Relaxed structures from a DFT study of these cases:
- a C dangling bond (backed by three Si) with N in place of the C near the interface of SiO2 on the polar faces of 4H-SiC
- a C dangling bond (backed by three Si) near the interface of SiO2 on the polar faces of 4H-SiC

They can include metastable forms and reference structures, such as a clean host or a free molecule. Learned potentials proposed many of the starting structures, and made any amorphous part.

A periodic cell (C90H7NO63Si120, charge +1, net moment 1 μB), relaxed in r2SCAN:
281
Lattice="11.0972 0 0 -0.4268 11.089 0 -0.8096 0.6209 25.9901" pbc="T T T"
C 4.062 4.637 0.499
C 4.948 1.604 0.632
C 3.189 7.657 0.613
C 7.941 1.028 0.72
C 1.888 2.382 0.744
C 0.971 5.306 0.708
C 6.148 6.902 0.686
C 8.245 9.039 0.697
C 2.346 10.555 0.74
C 10.855 0.112 0.754
C 10.004 3.047 0.774
C 7.025 3.902 0.768
C 9.181 6.07 0.797
C 0.174 8.297 0.789
N 5.306 9.816 0.904
Si 3.631 2.889 1.219
Si 2.763 5.869 1.156
Si 6.591 2.182 1.337
Si 5.731 5.152 1.282
Si 7.847 7.332 1.342
Si 4.888 8.144 1.319
Si 1.893 8.826 1.327
Si 6.975 10.311 1.252
Si 4.073 11.008 1.341
Si 1.472 0.659 1.364
Si 0.602 3.578 1.367
Si 8.733 4.32 1.379
Si -0.228 6.595 1.423
Si 9.966 9.509 1.367
Si 9.624 1.356 1.481
C 3.621 2.899 3.15
C 2.749 5.848 3.113
C 1.47 0.67 3.247
C 6.593 2.154 3.226
C 0.618 3.611 3.248
C 5.727 5.118 3.185
C 7.874 7.322 3.225
C 4.876 8.076 3.207
C 1.903 8.809 3.22
C 9.997 9.524 3.25
C 7.032 10.317 3.181
C 4.034 11.038 3.227
C 9.6 1.39 3.318
C 8.734 4.36 3.253
C -0.223 6.574 3.276
Si 3.185 1.18 3.844
Si 5.308 3.392 3.831
Si 2.34 4.129 3.806
Si 7.435 5.599 3.846
Si 4.446 6.348 3.813
Si 1.496 7.078 3.841
Si 6.587 8.578 3.83
Si 6.167 0.432 3.854
Si 0.209 1.897 3.906
Si 8.296 2.636 3.88
Si 10.443 4.847 3.88
Si 9.579 7.81 3.88
Si 3.605 9.312 3.858
Si 0.617 10.03 3.869
Si 8.721 10.755 3.889
C 6.169 0.419 5.748
C 5.313 3.383 5.735
C 2.343 4.127 5.723
C 7.441 5.598 5.739
C 4.453 6.346 5.721
C 1.493 7.076 5.739
C 6.589 8.568 5.731
C 3.184 1.174 5.751
C 0.201 1.899 5.785
C 8.297 2.633 5.763
C 10.443 4.851 5.761
C 9.584 7.809 5.764
C 3.607 9.306 5.754
C 0.621 10.032 5.766
C 8.723 10.757 5.772
Si 1.483 0.67 6.397
Si 9.58 1.397 6.382
Si 6.586 2.139 6.374
Si 3.613 2.893 6.38
Si 0.64 3.629 6.375
Si 8.728 4.362 6.368
Si 5.73 5.112 6.356
Si 2.763 5.845 6.376
Si -0.215 6.579 6.367
Si 7.865 7.328 6.36
Si 4.884 8.068 6.367
Si 1.908 8.799 6.385
Si 10.012 9.534 6.395
Si 7.016 10.28 6.393
Si 4.037 11.028 6.386
C 8.73 4.361 8.246
C 5.725 5.116 8.241
C -0.213 6.585 8.245
C 7.861 7.336 8.237
C 1.478 0.674 8.289
C 9.576 1.395 8.256
C 6.58 2.131 8.258
C 3.613 2.89 8.281
C 0.644 3.632 8.256
C 2.759 5.846 8.276
C 4.886 8.068 8.264
C 1.906 8.801 8.277
C 10.011 9.539 8.28
C 7.013 10.283 8.285
C 4.034 11.025 8.284
Si 6.993 3.86 8.841
Si 9.164 6.117 8.831
Si 7.875 0.92 8.92
Si 4.883 1.654 8.942
Si 1.911 2.403 8.927
Si 10.04 3.109 8.855
Si 4.034 4.61 8.92
Si 1.054 5.349 8.914
Si 6.165 6.834 8.892
Si 3.189 7.568 8.92
Si 0.199 8.303 8.905
Si 8.298 9.049 8.908
Si 5.309 9.786 8.925
Si 2.332 10.525 8.919
Si -0.662 11.269 8.912
C 10.051 3.098 10.717
C 6.983 3.852 10.691
C 9.161 6.124 10.679
C 7.877 0.926 10.829
C 1.906 2.414 10.833
C 4.037 4.613 10.827
C 1.051 5.347 10.824
C 6.165 6.834 10.788
C 3.192 7.571 10.825
C 0.192 8.299 10.795
C 8.294 9.049 10.802
C 5.308 9.787 10.829
C 2.326 10.528 10.806
C -0.669 11.279 10.803
C 4.879 1.654 10.87
Si 8.727 4.362 11.114
Si 1.469 0.681 11.421
Si 5.768 5.098 11.402
Si -0.261 6.566 11.411
Si 7.878 7.305 11.402
Si 1.893 8.805 11.431
Si 10.01 9.548 11.41
Si 9.584 1.43 11.468
Si 6.603 2.169 11.463
Si 3.598 2.907 11.512
Si 0.601 3.627 11.471
Si 2.762 5.849 11.468
Si 4.899 8.065 11.476
Si 7.017 10.285 11.454
Si 4.019 11.003 11.491
C 8.741 4.337 12.838
C 1.476 0.68 13.275
C 5.816 5.081 13.279
C -0.286 6.536 13.31
C 7.901 7.271 13.295
C 1.877 8.799 13.303
C 10.016 9.561 13.277
C 7.02 10.281 13.339
C 9.584 1.454 13.442
C 6.619 2.178 13.393
C 0.565 3.628 13.419
C 2.783 5.861 13.371
C 4.919 8.056 13.416
C 4.018 10.981 13.409
C 3.582 2.923 13.471
Si 7.635 5.44 13.817
Si 8.353 2.882 13.902
Si 10.193 4.796 13.871
Si 4.553 6.301 13.942
Si 1.419 7.077 13.915
Si 9.594 7.819 13.867
Si 0.616 10.049 13.904
Si 6.166 0.43 13.982
Si 3.162 1.15 13.978
Si 0.225 1.876 14.012
Si 5.346 3.415 13.98
Si 6.661 8.529 13.982
Si 8.727 10.779 13.95
Si 2.244 4.199 14.062
Si 3.554 9.217 14.05
C 8.715 4.412 15.165
H 1.256 7.151 15.361
O 9.536 7.951 15.495
O 0.67 10.218 15.547
O 6.049 0.435 15.594
O 2.958 1.03 15.607
O 5.512 3.626 15.608
O 4.793 6.162 15.567
O 6.988 8.566 15.611
O 8.732 10.522 15.58
O 0.432 1.664 15.669
O 1.985 4.483 15.673
O 3.324 8.937 15.661
Si 1.533 0.549 16.244
Si 8.485 9.011 16.156
H 8.694 4.452 16.251
Si 5.183 4.912 16.542
H 10.4 1.758 17.128
Si 2.392 5.128 17.118
O 2.438 6.745 17.105
Si 3.08 8.239 17.128
Si 6.219 0.74 17.162
O 7.444 1.78 17.32
O 3.873 4.561 17.419
O 6.273 5.279 17.669
O 8.755 8.958 17.72
O 4.88 1.44 17.766
O 4.547 8.167 17.787
O 1.226 11.506 17.841
O 6.086 10.393 17.866
O 10.005 1.513 17.976
O 2.094 9.107 18.073
O 1.493 4.571 18.341
Si 8.595 2.147 18.398
O 8.72 3.77 18.519
Si 5.58 9.057 18.642
O 8.95 6.476 18.703
Si 8.391 7.98 18.954
Si 1.478 10.322 18.952
O 6.779 8.057 19.056
Si 4.554 2.205 19.164
O 2.992 2.594 19.291
Si 5.883 5.032 19.269
O 5.49 3.474 19.419
Si 8.703 5.072 19.489
O 0.059 10.009 19.645
Si 1.878 3.692 19.666
H 4.83 5.924 19.74
O 8.137 1.45 19.787
O 4.843 9.547 19.978
O 7.23 5.225 20.146
O 0.525 2.984 20.209
O 2.499 10.662 20.184
O 4.964 1.155 20.315
O 9.049 8.579 20.289
O 9.803 4.863 20.646
Si 4.054 10.753 20.682
Si 10.091 9.692 20.818
O 2.429 4.646 20.886
Si 8.659 1.158 21.284
Si -0.522 3.595 21.301
O 9.254 10.987 21.308
O 9.509 2.472 21.735
O 1.055 6.702 21.759
O -0.222 9.038 22.079
O 7.352 0.898 22.227
Si 1.645 5.247 22.178
O 4.521 10.636 22.231
O 0.401 4.221 22.504
Si 0.199 7.647 22.756
Si 5.61 11.507 23.072
O 9.964 6.807 23.196
O 2.529 5.507 23.512
O 5.212 1.59 23.783
O 8.818 4.468 24.096
O 1.141 7.923 24.056
O 4.127 3.709 24.244
O 3.932 8.184 24.24
O 9.753 2.037 24.316
O 5.087 6.002 24.318
O 6.68 8.259 24.263
O 2.39 10.132 24.299
O 8.692 10.386 24.334
O -0.002 11.244 24.332
O 2.616 1.603 24.358
O 6.121 10.671 24.35
Si 9.583 5.883 24.454
Si 3.685 5.185 24.6
Si 4.083 2.2 24.728
Si 2.449 8.583 24.743
Si 5.317 7.536 24.799
Si 7.293 9.689 24.83
Si 1.507 11.328 24.88
Si 9.628 11.63 24.876
Si 8.782 3.125 25.034
O 7.425 2.144 25.319
O -0.103 5.673 25.279
O 8.549 6.774 25.348
H 0.998 3.014 25.638
H 6.249 4.507 25.663
H -0.654 8.869 25.684

A periodic cell (C90H7NO63Si120), relaxed in HSE06:
281
Lattice="11.0972 0 0 -0.4268 11.089 0 -0.8096 0.6209 25.9901" pbc="T T T"
C 4.061 4.636 0.515
C 3.184 7.657 0.633
C 7.943 1.036 0.74
C 4.953 1.604 0.652
C 0.971 5.308 0.729
C 6.144 6.904 0.708
C 8.239 9.044 0.716
C 10.855 0.115 0.78
C 1.89 2.381 0.767
C 10.005 3.05 0.803
C 7.026 3.905 0.79
C 9.179 6.074 0.812
C 0.171 8.298 0.813
C 2.347 10.555 0.764
N 5.307 9.818 0.924
Si 3.634 2.887 1.239
Si 2.759 5.865 1.177
Si 5.729 5.152 1.302
Si 4.886 8.146 1.34
Si 6.976 10.317 1.278
Si 1.473 0.66 1.389
Si 6.596 2.185 1.363
Si 0.607 3.581 1.392
Si 8.733 4.326 1.401
Si -0.23 6.59 1.443
Si 7.848 7.329 1.357
Si 1.89 8.825 1.35
Si 9.965 9.508 1.389
Si 4.075 11.008 1.364
Si 9.624 1.358 1.507
C 2.75 5.849 3.127
C 6.592 2.157 3.245
C 3.622 2.9 3.164
C 5.725 5.12 3.2
C 7.872 7.325 3.239
C 4.874 8.078 3.222
C 1.902 8.81 3.236
C 7.031 10.32 3.197
C 4.034 11.039 3.244
C 1.47 0.67 3.265
C 9.599 1.391 3.339
C 0.619 3.612 3.267
C 8.734 4.362 3.271
C -0.224 6.576 3.295
C 9.995 9.525 3.267
Si 5.309 3.394 3.846
Si 2.342 4.129 3.82
Si 4.446 6.349 3.826
Si 6.588 8.578 3.842
Si 6.168 0.433 3.869
Si 3.186 1.181 3.858
Si 0.21 1.897 3.922
Si 8.297 2.637 3.895
Si 10.444 4.847 3.895
Si 7.435 5.6 3.859
Si 1.495 7.076 3.853
Si 9.578 7.808 3.892
Si 3.604 9.312 3.872
Si 0.616 10.029 3.883
Si 8.721 10.755 3.904
C 5.312 3.385 5.744
C 2.344 4.129 5.731
C 7.44 5.6 5.748
C 4.452 6.348 5.728
C 1.493 7.076 5.747
C 6.588 8.57 5.738
C 6.168 0.421 5.758
C 3.184 1.176 5.76
C 0.2 1.899 5.795
C 8.296 2.635 5.773
C 10.442 4.852 5.771
C 9.583 7.81 5.772
C 3.605 9.308 5.763
C 0.62 10.032 5.776
C 8.722 10.757 5.782
Si 1.481 0.671 6.403
Si 9.578 1.398 6.386
Si 6.584 2.142 6.378
Si 3.612 2.896 6.386
Si 0.641 3.631 6.379
Si 8.727 4.364 6.373
Si 5.727 5.115 6.36
Si 2.762 5.847 6.381
Si -0.217 6.581 6.37
Si 7.863 7.331 6.363
Si 4.883 8.071 6.371
Si 1.906 8.801 6.39
Si 10.009 9.535 6.4
Si 7.013 10.281 6.398
Si 4.035 11.03 6.392
C 8.731 4.361 8.249
C 5.725 5.116 8.242
C -0.212 6.585 8.245
C 7.861 7.337 8.237
C 1.479 0.674 8.291
C 9.576 1.394 8.256
C 6.58 2.13 8.259
C 3.613 2.889 8.283
C 0.645 3.631 8.255
C 2.759 5.845 8.278
C 4.886 8.068 8.265
C 1.906 8.8 8.278
C 10.011 9.539 8.282
C 7.013 10.284 8.287
C 4.034 11.025 8.287
Si 10.04 3.109 8.847
Si 6.991 3.862 8.834
Si 9.162 6.119 8.823
Si 7.874 0.922 8.915
Si 4.882 1.656 8.939
Si 1.91 2.405 8.923
Si 4.033 4.612 8.916
Si 1.052 5.349 8.909
Si 6.163 6.835 8.887
Si 3.188 7.569 8.915
Si 0.197 8.304 8.9
Si 8.296 9.05 8.902
Si 5.308 9.788 8.921
Si 2.331 10.526 8.915
Si -0.665 11.27 8.907
C 10.053 3.096 10.706
C 6.982 3.85 10.682
C 9.162 6.124 10.669
C 7.877 0.926 10.823
C 1.907 2.412 10.827
C 4.037 4.611 10.82
C 1.052 5.345 10.816
C 6.165 6.833 10.782
C 3.192 7.57 10.818
C 0.193 8.297 10.788
C 8.294 9.048 10.794
C 5.308 9.787 10.824
C 2.327 10.527 10.801
C -0.669 11.277 10.796
C 4.879 1.653 10.866
Si 8.732 4.357 11.088
Si 1.471 0.678 11.405
Si 6.605 2.167 11.448
Si 5.771 5.095 11.385
Si -0.258 6.563 11.393
Si 7.881 7.301 11.384
Si 1.896 8.801 11.416
Si 10.013 9.545 11.392
Si 7.019 10.283 11.438
Si 9.586 1.428 11.452
Si 3.6 2.904 11.498
Si 0.603 3.623 11.454
Si 2.764 5.845 11.451
Si 4.901 8.062 11.462
Si 4.021 11.001 11.479
C 8.739 4.339 12.811
C 1.475 0.679 13.261
C 5.817 5.082 13.264
C -0.285 6.532 13.292
C 7.9 7.269 13.277
C 1.877 8.797 13.289
C 10.016 9.559 13.26
C 7.019 10.281 13.325
C 9.582 1.453 13.427
C 6.62 2.179 13.378
C 0.562 3.626 13.406
C 2.784 5.859 13.354
C 4.919 8.055 13.402
C 4.019 10.981 13.4
C 3.581 2.923 13.458
Si 10.193 4.793 13.84
Si 7.638 5.436 13.786
Si 9.596 7.814 13.84
Si 8.355 2.882 13.87
Si 4.555 6.298 13.918
Si 1.42 7.072 13.89
Si 0.617 10.046 13.879
Si 8.729 10.775 13.926
Si 6.169 0.431 13.963
Si 3.16 1.148 13.959
Si 0.224 1.873 13.99
Si 5.348 3.416 13.956
Si 2.245 4.197 14.038
Si 6.664 8.526 13.956
Si 3.555 9.214 14.03
C 8.719 4.407 15.127
H 1.26 7.143 15.337
O 4.793 6.16 15.545
O 9.54 7.942 15.469
O 0.67 10.213 15.523
O 6.061 0.447 15.579
O 2.95 1.028 15.588
O 0.425 1.655 15.65
O 5.511 3.628 15.585
O 6.993 8.559 15.585
O 3.324 8.935 15.646
O 8.735 10.51 15.556
O 1.988 4.484 15.654
Si 8.488 8.999 16.12
Si 1.527 0.541 16.214
H 8.702 4.447 16.212
Si 5.182 4.912 16.514
Si 6.214 0.746 17.144
H 10.391 1.76 17.091
Si 2.396 5.133 17.09
O 2.438 6.747 17.083
Si 3.074 8.242 17.106
O 7.444 1.771 17.33
O 3.875 4.568 17.397
O 6.265 5.272 17.649
O 4.881 1.455 17.746
O 8.752 8.938 17.687
O 4.53 8.182 17.789
O 1.221 11.488 17.814
O 10.01 1.54 17.95
O 6.062 10.401 17.856
O 2.079 9.093 18.057
O 1.505 4.587 18.324
Si 8.601 2.151 18.389
O 8.709 3.773 18.512
Si 5.572 9.066 18.634
O 8.942 6.473 18.71
Si 8.387 7.982 18.932
Si 1.477 10.315 18.932
O 6.777 8.07 19.038
Si 4.546 2.211 19.143
Si 5.869 5.032 19.244
O 2.986 2.604 19.275
O 5.475 3.48 19.41
Si 8.687 5.067 19.486
Si 1.881 3.709 19.648
H 4.82 5.93 19.715
O 0.07 10.011 19.653
O 8.17 1.454 19.785
O 4.859 9.553 19.982
O 7.211 5.224 20.129
O 0.525 3.007 20.185
O 2.51 10.654 20.153
O 4.953 1.16 20.289
O 9.049 8.588 20.259
O 9.775 4.844 20.651
Si 4.057 10.759 20.668
Si 10.094 9.681 20.813
O 2.432 4.654 20.874
Si 8.674 1.152 21.283
Si -0.517 3.592 21.291
O 9.252 10.969 21.309
O 9.543 2.45 21.736
O 1.06 6.692 21.774
O -0.235 9.007 22.07
O 7.355 0.91 22.212
Si 1.657 5.238 22.178
O 4.523 10.664 22.217
O 0.413 4.211 22.486
Si 0.202 7.632 22.771
Si 5.617 11.52 23.068
O 9.976 6.79 23.224
O 2.541 5.481 23.512
O 5.219 1.592 23.793
O 8.824 4.464 24.13
O 1.149 7.921 24.058
O 9.741 2.034 24.342
O 4.14 3.707 24.269
O 5.077 6.01 24.336
O 3.927 8.191 24.265
O 6.671 8.266 24.292
O 2.373 10.13 24.32
O 6.138 10.675 24.331
O 2.63 1.597 24.38
O 8.697 10.387 24.367
O -0.002 11.264 24.361
Si 9.587 5.879 24.491
Si 3.686 5.18 24.621
Si 4.094 2.198 24.752
Si 5.309 7.54 24.828
Si 2.444 8.585 24.768
Si 7.291 9.694 24.852
Si 1.506 11.332 24.91
Si 9.627 11.634 24.91
Si 8.781 3.124 25.07
O -0.103 5.67 25.311
O 7.427 2.149 25.358
O 8.549 6.767 25.371
H 0.999 3.009 25.663
H 6.248 4.51 25.686
H -0.658 8.873 25.709

A periodic cell (C90H7NO63Si120, charge +1, net moment 1 μB), relaxed in HSE06:
281
Lattice="11.0972 0 0 -0.4268 11.089 0 -0.8096 0.6209 25.9901" pbc="T T T"
C 4.06 4.636 0.511
C 4.951 1.605 0.649
C 3.185 7.658 0.629
C 7.943 1.036 0.734
C 0.969 5.308 0.722
C 6.144 6.904 0.705
C 8.24 9.045 0.713
C 10.855 0.116 0.777
C 1.889 2.383 0.764
C 10.004 3.049 0.8
C 7.025 3.905 0.787
C 9.181 6.073 0.806
C 0.172 8.299 0.809
C 2.347 10.557 0.761
N 5.307 9.819 0.923
Si 3.633 2.889 1.233
Si 2.76 5.868 1.17
Si 5.728 5.153 1.295
Si 4.885 8.147 1.333
Si 1.891 8.827 1.344
Si 6.975 10.318 1.27
Si 1.473 0.661 1.383
Si 6.593 2.185 1.357
Si 0.604 3.581 1.386
Si 8.733 4.325 1.395
Si -0.229 6.594 1.439
Si 7.847 7.332 1.352
Si 9.964 9.51 1.383
Si 4.074 11.009 1.358
Si 9.624 1.358 1.502
C 2.749 5.849 3.124
C 6.593 2.156 3.242
C 3.622 2.9 3.162
C 5.725 5.12 3.196
C 7.874 7.324 3.235
C 4.875 8.078 3.219
C 1.903 8.81 3.234
C 7.032 10.32 3.194
C 4.034 11.04 3.242
C 1.47 0.67 3.263
C 9.6 1.391 3.337
C 0.619 3.612 3.265
C 8.733 4.362 3.267
C -0.223 6.576 3.291
C 9.996 9.526 3.264
Si 5.307 3.395 3.841
Si 2.341 4.13 3.816
Si 4.445 6.35 3.821
Si 1.496 7.079 3.85
Si 6.587 8.58 3.837
Si 6.167 0.434 3.865
Si 3.186 1.182 3.854
Si 0.209 1.898 3.918
Si 8.296 2.638 3.89
Si 10.443 4.848 3.89
Si 7.434 5.601 3.854
Si 9.578 7.81 3.889
Si 3.604 9.314 3.867
Si 0.616 10.031 3.879
Si 8.72 10.756 3.9
C 5.312 3.384 5.741
C 2.345 4.128 5.729
C 7.441 5.599 5.745
C 4.452 6.347 5.726
C 1.494 7.076 5.745
C 6.589 8.569 5.735
C 6.169 0.42 5.756
C 3.185 1.175 5.758
C 0.201 1.899 5.793
C 8.296 2.634 5.77
C 10.443 4.852 5.769
C 9.584 7.81 5.77
C 3.607 9.307 5.761
C 0.621 10.032 5.774
C 8.723 10.756 5.78
Si 1.484 0.67 6.401
Si 9.58 1.397 6.383
Si 6.586 2.139 6.376
Si 3.614 2.894 6.384
Si 0.642 3.63 6.377
Si 8.728 4.363 6.37
Si 5.729 5.113 6.358
Si 2.764 5.845 6.379
Si -0.214 6.58 6.368
Si 7.865 7.329 6.361
Si 4.885 8.069 6.369
Si 1.908 8.8 6.388
Si 10.012 9.533 6.398
Si 7.016 10.28 6.396
Si 4.037 11.028 6.39
C 8.73 4.361 8.247
C 5.725 5.117 8.24
C -0.211 6.586 8.243
C 7.861 7.337 8.235
C 1.479 0.674 8.29
C 9.576 1.394 8.255
C 6.579 2.129 8.257
C 3.613 2.889 8.282
C 0.646 3.632 8.255
C 2.759 5.846 8.276
C 4.886 8.068 8.263
C 1.907 8.801 8.277
C 10.011 9.539 8.28
C 7.013 10.284 8.286
C 4.034 11.025 8.285
Si 10.043 3.107 8.85
Si 6.992 3.859 8.834
Si 9.165 6.118 8.823
Si 7.875 0.92 8.918
Si 4.883 1.653 8.942
Si 1.912 2.402 8.926
Si 4.035 4.61 8.918
Si 1.056 5.348 8.912
Si 6.165 6.833 8.889
Si 3.191 7.567 8.917
Si 0.2 8.303 8.902
Si 8.298 9.048 8.904
Si 5.309 9.786 8.924
Si 2.334 10.524 8.917
Si -0.662 11.268 8.909
C 10.054 3.094 10.708
C 6.981 3.85 10.681
C 9.162 6.125 10.668
C 7.878 0.926 10.823
C 1.908 2.413 10.827
C 4.037 4.612 10.82
C 1.052 5.345 10.816
C 6.165 6.833 10.781
C 3.193 7.57 10.818
C 0.193 8.298 10.788
C 8.294 9.048 10.794
C 5.308 9.787 10.824
C 2.327 10.527 10.801
C -0.669 11.278 10.796
C 4.878 1.653 10.866
Si 8.727 4.361 11.091
Si 1.469 0.681 11.411
Si 5.768 5.098 11.391
Si -0.26 6.565 11.4
Si 7.879 7.304 11.39
Si 1.894 8.804 11.422
Si 10.01 9.547 11.398
Si 7.017 10.285 11.444
Si 9.584 1.43 11.462
Si 6.603 2.169 11.456
Si 3.599 2.907 11.506
Si 0.601 3.626 11.463
Si 2.762 5.848 11.458
Si 4.899 8.065 11.469
Si 4.019 11.002 11.486
C 8.743 4.334 12.812
C 1.476 0.679 13.262
C 5.82 5.081 13.264
C -0.285 6.531 13.294
C 7.902 7.267 13.278
C 1.878 8.796 13.291
C 10.017 9.558 13.261
C 7.02 10.28 13.327
C 9.583 1.452 13.429
C 6.621 2.178 13.38
C 0.564 3.626 13.407
C 2.785 5.859 13.356
C 4.92 8.055 13.403
C 4.019 10.98 13.402
C 3.582 2.923 13.46
Si 10.192 4.793 13.847
Si 7.638 5.436 13.793
Si 9.595 7.815 13.847
Si 8.354 2.883 13.878
Si 4.556 6.298 13.925
Si 1.42 7.073 13.898
Si 0.617 10.048 13.886
Si 8.728 10.774 13.934
Si 6.168 0.431 13.973
Si 3.16 1.148 13.966
Si 0.224 1.873 13.999
Si 5.348 3.417 13.964
Si 2.244 4.199 14.048
Si 6.664 8.526 13.963
Si 3.554 9.214 14.039
C 8.717 4.409 15.13
H 1.258 7.143 15.344
O 4.798 6.159 15.547
O 9.54 7.942 15.472
O 0.668 10.216 15.525
O 6.059 0.447 15.583
O 2.949 1.027 15.591
O 5.515 3.632 15.588
O 6.995 8.558 15.586
O 3.322 8.932 15.649
O 8.736 10.507 15.559
O 0.428 1.657 15.652
O 1.981 4.487 15.656
Si 8.489 8.998 16.131
Si 1.527 0.542 16.225
H 8.699 4.449 16.215
Si 5.182 4.913 16.523
H 10.395 1.774 17.107
Si 2.391 5.133 17.098
O 2.436 6.747 17.08
Si 3.072 8.242 17.116
Si 6.216 0.744 17.153
O 7.448 1.768 17.326
O 3.87 4.566 17.394
O 6.263 5.274 17.656
O 8.752 8.936 17.694
O 4.883 1.452 17.75
O 4.53 8.181 17.79
O 1.221 11.489 17.821
O 6.065 10.396 17.854
O 10.01 1.537 17.958
O 2.076 9.096 18.057
O 1.501 4.585 18.328
Si 8.6 2.151 18.394
O 8.708 3.773 18.509
Si 5.573 9.063 18.638
O 8.942 6.472 18.71
Si 8.386 7.978 18.94
Si 1.474 10.314 18.94
O 6.776 8.066 19.041
Si 4.545 2.21 19.148
O 2.985 2.603 19.273
Si 5.87 5.031 19.253
O 5.474 3.479 19.411
Si 8.688 5.066 19.488
Si 1.879 3.705 19.652
H 4.82 5.929 19.723
O 0.064 10.01 19.652
O 8.163 1.455 19.787
O 4.856 9.554 19.983
O 7.214 5.222 20.134
O 0.526 3.002 20.19
O 2.506 10.65 20.16
O 4.949 1.158 20.295
O 9.047 8.585 20.266
O 9.779 4.842 20.649
Si 4.054 10.757 20.672
Si 10.09 9.682 20.815
O 2.432 4.652 20.875
Si 8.671 1.153 21.284
Si -0.518 3.589 21.293
O 9.249 10.97 21.31
O 9.539 2.45 21.74
O 1.061 6.694 21.772
O -0.234 9.013 22.073
O 7.355 0.907 22.217
Si 1.654 5.238 22.175
O 4.521 10.659 22.221
O 0.411 4.213 22.489
Si 0.202 7.636 22.766
Si 5.616 11.516 23.067
O 9.976 6.794 23.221
O 2.538 5.484 23.512
O 5.22 1.589 23.796
O 8.82 4.468 24.131
O 1.147 7.923 24.058
O 9.743 2.035 24.341
O 4.143 3.708 24.268
O 5.08 6.009 24.336
O 3.929 8.19 24.263
O 6.676 8.262 24.293
O 2.378 10.132 24.32
O 6.135 10.673 24.335
O 2.627 1.601 24.38
O 8.698 10.386 24.366
O -0.002 11.261 24.359
Si 9.587 5.881 24.483
Si 3.686 5.181 24.612
Si 4.093 2.198 24.745
Si 5.311 7.54 24.82
Si 2.445 8.586 24.759
Si 7.292 9.694 24.845
Si 1.507 11.333 24.903
Si 9.627 11.634 24.902
Si 8.781 3.124 25.064
O -0.105 5.67 25.311
O 7.427 2.148 25.357
O 8.556 6.772 25.372
H 0.998 3.01 25.66
H 6.248 4.509 25.682
H -0.656 8.873 25.705
